Task: estimate the DFT-r2SCAN result for tetragonal La3Th2Ti2N8 (space group I4/mmm).
Answer: magnetic moment per atom 0.00 Bohr magnetons per atom

Q: What does DFT-r2SCAN give for Ni5AlSe (space group P4/mmm)?
A: The magnetic moment per atom is 0.00 Bohr magnetons per atom.

Q: What does r2SCAN+rVV10 give for trigonal Ca12Bi8Sc11NbS16 (space group P-3m1) (remark: the magnetic order is undecided)?
A: The magnetic moment per atom is 0.04 Bohr magnetons per atom.

Q: What does r2SCAN+rVV10 give for tetragonal LiBaAl3N4 (space group P42/m)?
A: The magnetic moment per atom is 0.00 Bohr magnetons per atom.

Task: estimate the DFT-r2SCAN result for orthorhombic Ba2PN3 (space group Cmcm).
Answer: magnetic moment per atom 0.00 Bohr magnetons per atom

Task: estimate the r2SCAN+rVV10 result for WSeS (space group Pnnm).
Answer: magnetic moment per atom 0.00 Bohr magnetons per atom

Q: What does DFT-r2SCAN give for tetragonal Rb4W4O13 (space group P4/mmm)?
A: The magnetic moment per atom is 0.00 Bohr magnetons per atom.

Task: estimate the DFT-r2SCAN result for Pd5Cu4Be9 (space group P4/mmm).
Answer: magnetic moment per atom 0.00 Bohr magnetons per atom